Computed values

With DFT (r2SCAN), we obtain for Pt2YLa2 [#127] a spectral width of the hyperbolic regime of 0.00 eV and a mean imaginary part of the interband dielectric function from 800 to 2500 nm of 44. Calculations on SrNi4Ge2 [I4/mcm] with DFT (r2SCAN) yield a spectral width of the hyperbolic regime of 0.00 eV and a mean imaginary part of the interband dielectric function from 800 to 2500 nm of 32. Calculations on Y4CAsSe2 [P2/m] with DFT (r2SCAN) yield a spectral width of the hyperbolic regime of 0.00 eV and a mean imaginary part of the interband dielectric function from 800 to 2500 nm of 1.3. Calculations on GaCuMg6 [#139] with DFT (r2SCAN) yield a spectral width of the hyperbolic regime of 0.00 eV and a mean imaginary part of the interband dielectric function from 800 to 2500 nm of 59. Calculations on Nb4TaC5 [#71] with DFT (r2SCAN) yield a spectral width of the hyperbolic regime of 0.00 eV and a mean imaginary part of the interband dielectric function from 800 to 2500 nm of 15. With DFT (r2SCAN), we obtain for CuNi3Sr2Sb4 [#115] a spectral width of the hyperbolic regime of 0.00 eV and a mean imaginary part of the interband dielectric function from 800 to 2500 nm of 25. Calculations on Ga6La [#125] with DFT (r2SCAN) yield a spectral width of the hyperbolic regime of 0.00 eV and a mean imaginary part of the interband dielectric function from 800 to 2500 nm of 46. Calculations on FeMg3Y4 [#123] with DFT (r2SCAN) yield a spectral width of the hyperbolic regime of 0.00 eV and a mean imaginary part of the interband dielectric function from 800 to 2500 nm of 27. Calculations on Al3PdMg2 [#166] with DFT (r2SCAN) yield a spectral width of the hyperbolic regime of 0.00 eV and a mean imaginary part of the interband dielectric function from 800 to 2500 nm of 51. With DFT (r2SCAN), we obtain for Cu2MgBa [#166] a spectral width of the hyperbolic regime of 0.00 eV and a mean imaginary part of the interband dielectric function from 800 to 2500 nm of 25. Calculations on BaYZn2 [P4/mmm] with DFT (r2SCAN) yield a spectral width of the hyperbolic regime of 0.00 eV and a mean imaginary part of the interband dielectric function from 800 to 2500 nm of 25. With DFT (r2SCAN), we obtain for Pd3La3Ge8 [#12] a spectral width of the hyperbolic regime of 0.00 eV and a mean imaginary part of the interband dielectric function from 800 to 2500 nm of 38.